DFT results

- Ca3N2 [P-3m1]: r²SCAN formation energy per atom -0.87 eV/atom; vs measured: Ca3N2 (Ia-3): formation enthalpy -103.2 kcal/mol
- johachidolite CaAlB$_{3}$O$_{7}$: HSE formation energy per atom -2.85 eV/atom
- Rb$_{2}$HfTe$_{3}$ [#12]: r²SCAN+rVV10 formation energy per atom -1.15 eV/atom
- BaLa2ZnSe5 [I4/mcm]: r²SCAN+rVV10 formation energy per atom -2.04 eV/atom
- Ra2Hg [R-3m], no spin: r²SCAN+D4 formation energy per atom -0.25 eV/atom
- Zr$_{5}$CN$_{4}$ [#166]: r²SCAN formation energy per atom -1.77 eV/atom
- U$_{2}$ZrO$_{4}$Cl$_{8}$ [#2]: r²SCAN formation energy per atom -2.40 eV/atom
- Mg$_{2}$OTe [#59]: r²SCAN formation energy per atom -1.87 eV/atom